First-principles data

At the PBEsol level, rhombohedral calcium titanium trioxide (#148) shows a static dielectric constant ε_0 of 18.9. When CaTiO3 (phase not stated) is measured, the static permittivity is 170 (ceramic, at 7 GHz).

At the PET-OMat-S (machine-learned potential) level, monoclinic Pd3Sn2Sb2 (#8) shows a mean atomic volume of 21.5 A^3/atom.

According to PBEsol, orthorhombic TiIr3O8 (#65) (-1% uniaxial strain along [001]) (remark: doubtful: the average over energy may be far from the value at the Fermi level itself, and can even change the other way) has a DOS near E_F (about ±0.4 eV) of 0.405 states/eV per atom.

According to PBEsol, Pb2TiSnO6 (Pmm2) has a hole effective mass m_h* harmonically averaged over directions of 0.557 m_0.

At the PBEsol level, Pt2MnGa (Fm-3m) (remark: doubtful: the cell is unstable against strain in DFT) shows an elastic stiffness c11 of 153.2 GPa, an elastic stiffness c12 of 224.6 GPa and an elastic stiffness c44 of 81.80 GPa.

At the r2SCAN level, tetragonal Ta4BC (#97) (+4.5% shear strain between [001] and [100]) shows a DOS near E_F (about ±0.2 eV) of 0.452 states/eV per atom, a strain-induced change in total energy of 13.60 meV per atom and a shear stress τ of 7.412 GPa.

According to PBE, rhombohedral BiIn2GaS6 (#146) has a mean atomic volume of 23.1 A^3/atom.

At the rev-vdW-DF2 level, orthorhombic TiMo2WTe8 (#25) shows an a-axis length of 3.567 Å, a lattice parameter b of 13.83 Å, a unit-cell edge length c of 6.221 Å, a theoretical density of 7.813 g cm⁻³, an average nearest-neighbor distance of 2.739 Å and a minimum first-shell coordination distance d_min of W of 2.737 Å.

At the PBE0@PBE level, orthorhombic ordered Ge0.25Si0.75 (#44) (+1.5% biaxial strain in the (010) plane) shows a calculated E_g (direct) of 1.629 eV.

According to PBEsol, monoclinic TeMoN3F3 (#8) (on the lattice of WMoN3F3) has a calculated E_g (direct) of 0.397 eV.

At the PET-OMAD-S (machine-learned potential) level, orthorhombic ordered Ga0.5Al0.5As0.5Sb0.5 (#24) shows a frequency of the lowest Γ-point optical mode (negative values denote imaginary frequencies) of 67.22 cm^-1.

According to MACE-MPA-0 (machine-learned potential), rhombohedral ordered Sr0.5Ca0.5S0.5Te0.5 (#160) has a frequency of the lowest Γ-point optical mode (negative values denote imaginary frequencies) of 93.94 cm^-1.

According to PBE0@PBE, monoclinic Zn5HgSTe5 (#8) has a calculated bandgap energy of 2.06 eV.

According to PBEsol, trigonal ordered AlP0.5As0.5 (#156) (remark: without LO-TO splitting) has a maximum zone-center phonon frequency (no LO-TO splitting) of 412 cm^-1.

According to MACE-MPA-0 (machine-learned potential), Fe2Pt3Ni3 (Pmmm) has a mean atomic volume of 13.2 A^3/atom.

At the r2SCAN level, trigonal SrMg2P2 (#164) shows an elastic stiffness c33 of 109.4 GPa and an elastic stiffness c44 of 49.35 GPa.